Simulation summary

With r²SCAN, we obtain for Sc2RuGa [P4/mmm] a permittivity at 633 nm (ε1) of 2.5 and a permittivity at 633 nm (ε2) of 18.

Calculations on Mg6La2Si3 [P-62m] with r²SCAN yield a permittivity at 633 nm (ε1) of 3.0 and a permittivity at 633 nm (ε2) of 33.

Calculations on AuPd2Se3 [P-3m1] with r²SCAN yield a permittivity at 633 nm (ε1) of -2.2 and a permittivity at 633 nm (ε2) of 31.

Calculations on In5Sc [Cmmm] with r²SCAN yield a permittivity at 633 nm (ε1) of -23 and a permittivity at 633 nm (ε2) of 28.